Q: What does r2SCAN meta-GGA give for LiClO4 (space group Pnma)?
A: The cohesive energy is 3.02 eV per atom.

Task: estimate the RPA result for TaCl3 (space group C2/m) (based on the r²SCAN-rVV10 crystal structure).
Answer: cohesive energy 4.24 eV per atom

Q: What does r2SCAN meta-GGA give for Co3Sn2S2 (space group R-3m)?
A: The cohesive energy is 4.09 eV per atom.

Task: estimate the r2SCAN meta-GGA result for K2O2 (space group Cmce).
Answer: cohesive energy 3.03 eV per atom

Q: What does r2SCAN meta-GGA give for orthorhombic LuFeO3 (space group Pnma)?
A: The cohesive energy is 6.28 eV per atom.

Task: estimate the r2SCAN meta-GGA result for TlTaS3 (space group Pnma).
Answer: cohesive energy 4.72 eV per atom

Q: What does r2SCAN meta-GGA give for tetragonal scheelite BiVO4?
A: The cohesive energy is 5.17 eV per atom.

Task: estimate the r2SCAN meta-GGA result for CoSb3 (space group Im-3).
Answer: cohesive energy 3.23 eV per atom

Q: What does AFQMC give for alpha-KHF2 (r2SCAN-optimized structure)?
A: The cohesive energy is 3.66 eV per atom.

Task: estimate the RPA result for spinel MnFe2O4 (lattice parameters and atomic positions from r2SCAN+U).
Answer: cohesive energy 4.78 eV per atom

Q: What does r2SCAN meta-GGA give for α-GaF3?
A: The cohesive energy is 4.27 eV per atom.
Experimentally, GaF3 (R-3c) has a cohesive energy of 4.35 eV per atom (heats of formation).

Task: estimate the RPA result for C40 NbSi2 (space group P6222) (r2SCAN-optimized structure).
Answer: cohesive energy 5.80 eV per atom

Q: What does r2SCAN meta-GGA give for CoNb2O6 (space group Pbcn)?
A: The cohesive energy is 6.39 eV per atom.

Task: estimate the r2SCAN+rVV10 result for L10 NbIr.
Answer: cohesive energy 7.77 eV per atom

Q: What does r2SCAN meta-GGA give for Cs2AgBiCl6 double perovskite?
A: The cohesive energy is 3.00 eV per atom.

Q: What does r2SCAN meta-GGA give for EuO (space group Fm-3m)?
A: The cohesive energy is 5.57 eV per atom.

Task: estimate the AFQMC result for wurtzite CdSe (based on the r²SCAN-rVV10 crystal structure).
Answer: cohesive energy 2.61 eV per atom
In the lab, it shows a cohesive energy of 484 kJ/mol (heats of formation).

Task: estimate the r2SCAN meta-GGA result for L12 Cu3Au.
Answer: cohesive energy 3.82 eV per atom

Q: What does r2SCAN meta-GGA give for H-phase Ti2CS?
A: The cohesive energy is 6.40 eV per atom.

Task: estimate the r2SCAN meta-GGA result for orthorhombic ZnGeN2 (space group Pna21).
Answer: cohesive energy 4.04 eV per atom

Task: estimate the r2SCAN+rVV10 result for LaIr3 (space group R-3m).
Answer: cohesive energy 7.31 eV per atom

Q: What does diffusion Monte Carlo give for brannerite-type MgV2O6 (r2SCAN-optimized structure)?
A: The cohesive energy is 5.51 eV per atom.

Q: What does r2SCAN meta-GGA give for BiSeI (space group Pnma)?
A: The cohesive energy is 2.50 eV per atom.

Q: What does r2SCAN meta-GGA give for Sr2SnSe5 (space group P21212)?
A: The cohesive energy is 3.80 eV per atom.

Task: estimate the r2SCAN+rVV10 result for Sr2ZnSn2OS6 (space group P-421m).
Answer: cohesive energy 4.24 eV per atom

Q: What does RPA give for ScNi (space group Pm-3m) (r2SCAN-optimized structure)?
A: The cohesive energy is 4.57 eV per atom.

Task: estimate the AFQMC result for rhombohedral Bi2Te3 (space group R-3m) (on the r2SCAN+rVV10 structure).
Answer: cohesive energy 2.76 eV per atom
In the lab, it shows a cohesive energy of 2.34 eV per atom (heats of formation).

Q: What does RPA give for rock-salt SnTe (space group Fm-3m) (based on the r²SCAN-rVV10 crystal structure)?
A: The cohesive energy is 3.05 eV per atom.
When SnTe (Fm-3m) is measured, the cohesive energy is 568 kJ/mol (heats of formation).

Q: What does r2SCAN meta-GGA give for CeRu4Sb12 (space group Im-3)?
A: The cohesive energy is 3.91 eV per atom.

Task: estimate the r2SCAN meta-GGA result for orthorhombic SiS2.
Answer: cohesive energy 4.28 eV per atom
Measurements on SiS2 (Ibam) find a cohesive energy of 4.21 eV per atom (heats of formation).

Q: What does r2SCAN meta-GGA give for SrMgF4 (space group P21)?
A: The cohesive energy is 5.19 eV per atom.

Task: estimate the r2SCAN+rVV10 result for Heusler LiPd2Ge (space group Fm-3m).
Answer: cohesive energy 4.23 eV per atom